{"formula": "trigonal GaAlB2N4", "sg": "P3m1, #156", "xc": "HSE06@PBE", "calculated largest eigenvalue gap in the neighborhood of the Fermi level [eV]": 4.890, "calculated highest occupied to lowest unoccupied eigenvalue gap [eV]": 4.890}